First-principles data

reduced-density amorphous InGaZnO4 (ρ = 4.75 g cm⁻³), O atom (bonded to 2 In and 1 Ga; 2.83 Å from the defect) at an O vacancy holding one H (charge +1; as H on metal; the missing O was bonded to 2 Ga and 1 Zn; nearest metals Ga at 1.7 Å, Ga at 1.9 Å, Zn at 2.3 Å, Ga at 3.6 Å and In at 3.8 Å)
functional: HSE06 on r2SCAN geometries
remark: such values missed their lab check; a learned potential made the glass
¹⁷O C_Q: 5.41 MHz